{"compound": "a-SiO2 slab with 4.1 surface OH per nm²", "system": "reaction O-H* + HfCp(NMe2)3 → O-Hf(C5H5)(NMe2)2* + HNMe2 (HfCp(NMe2)3 = (cyclopentadienyl)tris(dimethylamido)hafnium) at a full inhibitor layer of 2,2,6,6-tetramethyl-3,5-heptanedione (enol) (bound by Hthd + OH* → C11H19O2* + H2O; 1.4 per nm²), less one molecule per cell,, slab cell with a surface area of 1.45 nm²", "method": "ωB97M-V//r²SCAN+rVV10", "remark": "not checked against measurements; from a constrained structure, not a true saddle; one patch of a glass that a learned potential made; the slab has a lower form", "apparent activation energy relative to the separated reactants [eV]": -1.16, "TS energy on the inhibited surface relative to that on the uninhibited surface, each at its best site [eV]": 0.55}